Computed values

Within WC, Sn substituting for Bi in BiTaO4 [Pnc2] (1 in 4) (remark: doubtful: it includes the strain energy of another functional's geometry) is found to have a substitution energy E_sub of 0.35 eV.